Simulation summary

compound, space group, functional, electron self-trapping energy [eV], depth of the self-trapped electron's level [eV], depth of the level of an electron self-trapped on V [eV]
TlVO2(SeO3), Pna2_1, r²SCAN, 0.62, 1.34, 1.34